DFT results

Sn_In point defect close to the interface of amorphous HfO2 on amorphous In3GaZn2O8, 6.3 Å into the amorphous In3GaZn2O8 from interface 2, at a site bonded to 5 O, Fermi level at the VBM of amorphous In3GaZn2O8, against grey Sn and tetragonal In by r2SCAN (remark: one site in one model; not checked against measurements) => formation energy of the +1 charge state -1.12 eV
F-43m AlAs containing 6.8×10²⁰ cm⁻³ of Se_As defects (3.12% of As sites), periodic array of neutral dopants, at the undoped r2SCAN lattice, no spin-orbit coupling by HSE06 on r²SCAN geometries (remark: this method missed its lab check) => optical effective mass for the same electron doping modeled by a rigid Fermi-level shift in the undoped host 0.398 m0, unscreened plasma energy E_p for an equal density of conduction electrons in the frozen band structure of the undoped crystal 1.54 eV
monoclinic ZrO2 [P21/c], Ge on Zr's site next to Si on Zr's site, in its lowest form at each charge by r2SCAN (remark: not checked against measurements) => relaxation volume (charge state +1, electron reservoir at the VBM) -2.3 Å3, trace of the relaxation volume tensor for q = +1, E_F at the CBM -2.2 Å3
clean Cu(100) surface after uptake of 15.8 F atoms/nm², reaction F(g) → F(surface), 1.01 nm² cell by RPBE//r²SCAN+rVV10 (remark: r2SCAN+rVV10 missed its lab check; a rebuilt layer, which a real surface needn't reach) => cumulative average reaction energy up to this coverage, starting from zero -3.29 eV
the reaction Si2H6* → 2 SiH3* on Si-terminated CoSi2(111) precovered with 9.9 Cl per nm², 1.12 nm² cell by harmonic transition-state theory on optB88-vdW//rev-vdW-DF2 (remark: the same calculation in rev-vdW-DF2 missed its lab check on clean surfaces' barriers; the layer has a lower arrangement that the search missed; the surface itself rearranges; the layer rearranges into a higher form than its reference, and a lower one may exist; may include a further rebuilding of the surface; no saddle, and the path may rise further) => log10 of the probability of reaction per impinging gas molecule at 300 °C, provided the layer does not block it -34.9
C (carbon) [No. 227], substitutional Y impurity, charge +2, spin 3/2, about C3v symmetry, nucleus: C with 4 C at 1.51 to 1.57 Å and 1 Y at 2.39 Å, 1.51 Å from the atom with the most spin, mean of 3 alike by PBEsol on HSE06 geometries (remark: the ground state is unsure) => ¹³C Fermi contact term a -3.12 MHz, ¹³C anisotropic hyperfine parameter b (A∥ = a + 2b) 0.80 MHz, integrated spin magnetization in the atom's Voronoi volume 0.016 electrons
reaction Ru(dmpd)2* → Ru(dmpd)* + dmpd* on Ru(10-15) precovered with 5.9 CO per nm², 1.69 nm² cell, dmpd: 2,4-dimethylpentadienyl by optB88-vdW//rev-vdW-DF2 (remark: the same calculation in rev-vdW-DF2 missed its lab check on clean surfaces' barriers; a lower path may have been missed; any barrier to entering the layer is left out; DFT didn't follow the whole path) => transition-state energy referenced to the vapour-phase reactant -3.33 eV
Si(110), with one H on each top Si atom, etch step (*Si)(*SiH)2Si• + CCl4(g) → (*Si)(*SiH)2SiCl + CCl3(g) (the dangling bond taking Cl from CCl4), 1.25 nm² cell by r²SCAN+rVV10 => zero-point energy correction to the adsorption energy prior to reaction 0.02 eV, zero-point energy correction to the reaction energy from separated reactants to separated products -0.01 eV
tantalum nitride (Ta4N5) [No. 87], interstitial Sc diffusion by optB86b-vdW on r²SCAN geometries (remark: not checked against measurements; a lower path may be missing) => migration energy along [001] 5.37 eV, upper bound on the migration barrier for three-dimensional diffusion 5.58 eV, transition-state solution energy of Sc, highest saddle, vs. elemental bulk Sc 3.50 eV
NH3 on Rh(211) with 1.7 hfac nm⁻² preadsorbed, 1.78 nm² cell, hfac: hexafluoroacetylacetonate by RPBE//rev-vdW-DF2 (remark: the same calculation in rev-vdW-DF2 missed its lab check on clean surfaces; the layer has a lower arrangement that the search missed; the search may have missed a lower arrangement of the layer; the clean surface's cell may differ in width) => E_ads − E_ads(clean surface), positive if weaker -0.32 eV
amorphous LaAlO3, reaction La-O + H2 → La-H + H-O of one molecule with one La-O bond, at one 2.22 Å bond picked for a low product, with the attacked La bonded to 6 O, and the leaving O to 3 La at angles of 118° and 127° to the bond by r²SCAN+rVV10 (remark: this method missed its lab check on reaction energies; a learned potential made the glass; the search is unsure in glasses with a metal; the attacked bond doesn't fully break) => Δ_rG at 25 °C and gas partial pressures of 1 bar each 0.29 eV, Δ_rG at 400 °C and gas partial pressures of 1 bar each 0.79 eV, Δ_rG at 900 °C and gas partial pressures of 1 bar each 1.46 eV
wurtzite ZnO [P63mc], P on O's site, net spin 0 μB at charge +3 and 1 μB at charge +2, in a metastable form at charge +3 by HISS (remark: the same atoms are lower as another defect; a lower electronic state was found; it has rearranged away from the named sites; one charge is never the lowest (negative U); one vibration describes it poorly; such values missed their lab check) => S (q = +3, from the q = +2 geometry) 60, accepting-mode phonon energy ħΩ for charge state +3, along the +3/+2 configuration coordinate 45 meV, accepting-mode phonon energy ħΩ for charge state +2, along the +3/+2 configuration coordinate 28 meV
ferroelectric orthorhombic hafnium(IV) oxide, N-for-O substitution neighboring a C-for-O substitution, in its lowest form at each charge by r2SCAN (remark: not checked against measurements) => relaxation volume (charge state +1, electron reservoir at the VBM) 4.8 Å3, trace of the relaxation volume tensor for q = +1, E_F at the CBM 6.6 Å3, dE_f/dε_∥ ((001) biaxial strain, tension positive, charge state +1, E_F = E_VBM) -297 meV/%, strain coefficient of the formation energy for uniaxial stress along [100], tension positive, charge state q = +1, E_F = VBM -137 meV/%
wurtzite AlN [P63mc], Hf on Al's site next to interstitial N, charge -2, atom: Al with 5 N at 1.94 to 2.02 Å, 1.9 Å from the defect by r²SCAN ΔSCF (remark: such values missed their lab check, which had only other elements) => Al 2p binding energy shift with respect to the pristine bulk -1.28 eV, initial-state contribution to the Al 2p core-level shift relative to the perfect crystal -1.15 eV, screening contribution to the Al 2p binding-energy shift with respect to the pristine crystal -0.13 eV
alpha-germanium(II) telluride [No. 160], N-for-Te substitution by DD-RSH-CAM (remark: a charge may not be stable; a further charge may be stable; this method missed its lab check) => lowest charge state that is stable -3 e
W self-diffusion along the coincidence interface of W(001) with TiN(001), matched at 8:9 surface cells, rotated by 45°, TiN strained by -0.2% and -0.2% by r2SCAN (remark: this method missed its lab check; an idealized interface) => E_a along [010], with any defect formation energy included 3.35 eV, E_a along [-100], with any defect formation energy included 3.35 eV
NbN (niobium(III) nitride) [No. 225], under a constant hydrostatic pressure of 8 GPa, in tension along [111], other stresses relaxed, stress and strain counted from the hydrostatic state by r2SCAN (remark: in r2SCAN the structure is unstable, or nearly so, even before it's strained) => H(ε = 11.2%) − H(ε = 0) in tension 76.8 meV atom⁻¹, H(ε = 12.5%) − H(ε = 0) in tension 91.8 meV atom⁻¹, H(ε = 15%) − H(ε = 0) in tension 126.2 meV atom⁻¹, H(ε = 17.5%) − H(ε = 0) in tension 169.7 meV atom⁻¹, H(ε = 20%) − H(ε = 0) in tension 224.1 meV atom⁻¹, H(ε = 22.5%) − H(ε = 0) in tension 290.3 meV atom⁻¹
(100) face of cubic TaN carrying 5.2 adsorbed fluorine atoms per nm², with no adsorbates beforehand, reaction F(g) → F(surface), 0.77 nm² cell by rev-vdW-DF2//r²SCAN+rVV10 (remark: not checked against measurements; r2SCAN+rVV10's magnetism here may be an artefact; the starting surface has a lower form) => cumulative average reaction energy up to this coverage, starting from zero -5.71 eV
a-GaZnO (Ga:Zn = 1:1), O atom (neighbours Ga at 1.83 Å (which has 4 O), Zn at 1.91 Å (4 O), Zn at 1.94 Å (3 O); 3.03 Å from the defect) at an O vacancy (charge 0; the missing O was bonded to 1 Ga and 2 Zn; nearest metals Ga at 1.5 Å, Zn at 1.6 Å, Zn at 1.8 Å, Zn at 2.9 Å and Zn at 3.8 Å) by r²SCAN with a full core hole (remark: such values missed their lab check; a learned potential made the glass) => chemical shift of the O K absorption edge onset vs. the same atom with the defect absent -0.23 eV, change in oxygen K-edge X-ray absorption centroid energy from that of the same atom without the defect -0.08 eV
O_i in a-In-Ga-O (In:Ga = 3:1), mean over 3 sites with 4 In around the defect's anion by HSE06 (remark: a learned potential made the glass; not checked against measurements; it may sooner change its charge at some sites; a lower hop is often missed) => lowest single-hop barrier (charge -2, the spare oxide ion moves on) 1.14 eV
β-gallium sesquioxide [No. 12], Zn-for-Ga substitution neighboring a Ge-for-Ga substitution, in its lowest form at each charge by HSE06 (remark: not checked against measurements) => relaxation volume (charge state +1, electron reservoir at the VBM) 3.2 Å3, trace of the relaxation volume tensor for q = +1, E_F at the CBM 10.6 Å3
Be/Hf co-substituted wurtzite GaN with cation-site fractions of 4.17% Be and 4.17% Hf, stress-free, one quasi-random Ga44Be2Hf2N48 cell, single domain by r2SCAN (remark: not checked against measurements) => piezoelectric constant e33 0.77 C m⁻², piezoelectric constant e31 -0.39 C m⁻², piezoelectric constant e15 -0.26 C m⁻², thin-film piezoelectric stress constant e31,f (clamped) -0.59 C m⁻²
a-InGaO (In:Ga = 1:1), O atom (bonded to 1 In and 2 Ga; 1.79 Å from the defect) at an O vacancy with one H 2.4 Å away (charge -1; as H on metal; the missing O was bonded to 1 In and 2 Ga; the metals nearest to the vacant site are Ga at 1.3 Å, In at 1.9 Å, Ga at 2.2 Å, Ga at 3.6 Å and In at 3.6 Å) by LAK on r²SCAN geometries (remark: such values missed their lab check; a learned potential made the glass; metals trap two of the electrons, and in HSE06 such forms are almost never as stable as charge +1) => ¹⁷O C_Q 4.85 MHz
low quartz (silicon(IV) oxide), interstitial Li atom neighboring a Sn-for-Si substitution, charge 0, spin 1/2, about C1 symmetry, nucleus: Li with 4 O at 1.83 to 2.00 Å and 1 Si at 2.59 Å, part of the defect, 2.9 Å from the atom with the most spin by DD-PBE0 on HSE06 geometries => contact hyperfine coupling to the lithium-7 nucleus 0.75 MHz, dipolar HFCC A_dip of ⁷Li (A∥ = A_iso + 2A_dip) 0.91 MHz, quadrupole coupling constant χ(⁷Li) -0.14 MHz, integrated spin magnetization in the atom's Voronoi volume 0.002 electrons
amorphous HfO2 on an amorphous InGa3Zn2O8 substrate, O atom (bonded to 3 Hf at 2.02 to 2.29 Å; 2.1 Å from the defect's centre; 5.6 Å into the amorphous HfO2 from the other interface) at an O vacancy (charge +2; 5.8 Å into the amorphous HfO2 from the interface) in a stack by PBEsol ΔSCF on HSE06 geometries (remark: atoms' shifts narrowly missed their lab check; one small model of the interface) => O 1s chemical shift from the average binding energy in the bulk-like region of the amorphous HfO2 in the absence of the defect 0.41 eV, initial-state (IS) core-level shift ΔE_IS of O 1s, with the mean binding energy inside the defect-free amorphous HfO2 taken as zero 0.46 eV, total minus initial-state O 1s BE shift, both measured from the mean line inside the amorphous HfO2 with the defect absent -0.05 eV
freestanding (111) film of cubic-phase CeO2 (fluorite, space group Fm-3m) with a thickness of 5 cation layers, with 3 NH3 taken up on each face per 51 Å² cell by one-shot HSE06 on r²SCAN+rVV10 orbitals and geometries (remark: not checked against measurements; some molecules are loosely bound and turn easily; sensitive to the arrangement of H) => ionization potential change ΔI compared with the bare slab (bulk valence band top to vacuum level, both faces averaged) -1.43 eV
clean Al(111) surface, surface Al atom (bonded to 6 Al, and to F of the adsorbate; 0.4 Å above the adsorbate-free surface's top heavy atom) beside reacted hexafluorobutadiene (split into 2 × F (on Al) and C4F4 (on Al)), coverage 0.91 per nm² by r²SCAN ΔSCF on r²SCAN+rVV10 geometries (remark: its lab check passed, but had no case like this; other products may be lower) => Al 2p3/2 core-level binding energy relative to E_F (calibrated against one experimental peak) 72.85 eV, XPS chemical shift of Al 2p3/2 from the substrate component 0.20 eV, initial-state contribution to the Al 2p3/2 core-level shift relative to the substrate peak -0.09 eV, Al 2p3/2 final-state shift vs. the substrate line 0.29 eV
the reaction Zn(C2H5)2* → Zn(C2H5)* + C2H5* on Mo(110) precovered with 2.3 (Cp) per nm², 1.75 nm² cell by harmonic transition-state theory on RPBE//rev-vdW-DF2 (remark: no saddle was found on the path; may be too fast, as any rise to the separated fragments isn't counted; the reactant is unbound in this method, so this means little) => log10 of the rate constant of the forward reaction in s⁻¹ at 200 °C 11.8, log10 of the rate constant of the forward reaction in s⁻¹ at 300 °C 12.1, log10 of the rate constant of the forward reaction in s⁻¹ at 400 °C 12.4
attack of HF2⁻ on Si(C2H5)(CH3)2-OSiH3 (a cluster representing a silylated oxide or low-κ dielectric film) that breaks the Si–O bond in water, 3 further explicit waters, etchant at 1 mol/L, associative path by PBE0-D3(BJ)/SMD//B3LYP-D4 (remark: this method missed its lab check) => Gibbs free energy barrier at 25 °C (largest rise from the reactants or any preceding minimum) 96.8 kJ mol⁻¹, log10(k_Eyring/s⁻¹) per bond at 25 °C with 1 mol/L etchant -4.2
a-InGaO (In:Ga = 2:1), O atom (bonded to 3 In and 1 Ga; 2.69 Å from the defect) at an O vacancy holding two H (charge +2; as one H on metal and a hydroxyl; the missing O was bonded to 1 In and 2 Ga; nearest metals Ga at 1.8 Å, Ga at 2.0 Å, In at 2.6 Å, In at 3.3 Å and In at 3.3 Å) by HSE06 on r²SCAN geometries (remark: such values missed their lab check; a learned potential made the glass; includes a lasting rearrangement of the glass) => ¹⁷O C_Q -1.73 MHz
a-GaZnO (Ga:Zn = 1:5), Zn atom (with a share of the trapped electrons; neighbours O at 1.94, 2.07 and 2.16 Å; nearest metal Zn at 2.45 Å; 4.13 Å from the defect) at interstitial H (charge -1; as a hydroxyl; nearest metals Zn at 2.5 Å, Zn at 2.6 Å, Zn at 2.7 Å, Zn at 2.8 Å and Zn at 2.9 Å) by r2SCAN (remark: not checked against measurements; a learned potential made the glass; metals trap two of the electrons, and in HSE06 such forms are almost never as stable as charge +1; includes a lasting rearrangement of the glass; without the cell's charged background, about 0.2 eV higher per unit of positive charge; with the core hole its sign may differ) => initial-state zinc 1s core-electron binding energy minus its mean value in the film without defects 0.76 eV, initial-state Zn 1s core-level shift (CLS) from the same atom's binding energy in the pristine structure 0.85 eV
substitutional silver on an titanium site in a-TiB2, mean over sites by r2SCAN (remark: not checked against measurements; a learned potential made the glass; some hops differ from the host atom's; sites were chosen for an easy hop of the host's atom) => E_b(solute–V_Ti), neighbouring pair, positive for attraction 0.16 eV, activation energy of the vacancy hop relative to that of Ti itself (difference in barriers minus vacancy binding) -1.26 eV